DFT results

formula; space group; case; theory; result
monoclinic TaMo; No. 12; -; WC; density of states within about 0.2 eV of the Fermi energy 0.624 states/eV per atom
A15 Mo; -; -; HSE; density of states within about 0.2 eV of the Fermi energy 0.402 states/eV per atom
tetragonal Sc2Rh4Au2B; No. 139; -; r2SCAN+SOC; density of states within about 0.2 eV of the Fermi energy 0.436 states/eV per atom
trigonal Hf4Si2CN; No. 164; -; HSE; "density of states within about 0.2 eV of the Fermi energy 0.287 states/eV per atom; Hill-averaged shear modulus GH 113.9 GPa; polycrystalline Young's modulus (Hill) 282.8 GPa; C11 296.4 GPa; C12 103.3 GPa; C13 127.9 GPa"
Cd2HgSeTe2; Imm2; -; AM05; density of states within about 0.2 eV of the Fermi energy 0.476 states/eV per atom
cubic GaNi2Al; No. 225; -; HSE12s; "density of states within about 0.2 eV of the Fermi energy 0.284 states/eV per atom; mean Fermi velocity ⟨vF⟩ 10.74 10⁵ m/s"
orthorhombic AlMo5; No. 65; -1.5% biaxial strain in the (010) plane; HSE; "density of states within about 0.2 eV of the Fermi energy 0.620 states/eV per atom; E(ε) − E(0) 7.493 meV atom⁻¹; direction-averaged in-plane stress σip (positive for tension) -5.312 GPa"
trigonal VMoSiC3; No. 156; -; SCAN; density of states within about 0.2 eV of the Fermi energy 0.456 states/eV per atom
tetragonal La2Ir3CuGa4; No. 115; +2% biaxial strain in the (110) plane, other dimensions held; GGA-PBEsol; "density of states within about 0.2 eV of the Fermi energy 0.720 states/eV per atom; E(ε) − E(0) 12.31 meV atom⁻¹; direction-averaged in-plane stress σip (positive for tension) 5.088 GPa"
tetragonal Zr5Cu2In; No. 139; -; r²SCAN; density of states within about 0.2 eV of the Fermi energy 0.814 states/eV per atom
ThCr2Si2-type BaRh2As2; -; +2% uniaxial strain along [001]; MS2; density of states within about 0.2 eV of the Fermi energy 0.552 states/eV per atom
Ti2WHf3; P4/mmm; -; LDA; density of states within about 0.2 eV of the Fermi energy 1.903 states/eV per atom